Calculated properties

| Formula | Symmetry | Theory | In 5p PDOS per atom integrated over occupied states | Occupied In 5p band centre relative to E$_F$ [eV] |
|---|---|---|---|---|
| Sc2TiIn | Cmcm | r²SCAN | 3.0 | -1.85 |